DFT results

We ran DFT (r2SCAN) on an O atom (bonded to 2 Ga and 2 Zn; 3.98 Å from the defect) at interstitial H (charge -1; as a hydroxyl; nearest metals Zn at 2.1 Å, Ga at 2.4 Å, In at 2.5 Å, Zn at 2.6 Å and Zn at 2.7 Å) in InGaZnO$_4$ with an amorphous structure (remark: such values missed their lab check; a learned potential made the glass; metals trap two of the electrons, and in HSE06 such forms are almost never as stable as charge +1; includes a lasting rearrangement of the glass) and found that its ¹⁷O quadrupole coupling constant (C_Q) is 2.23 MHz and its η$_Q$ is 0.43.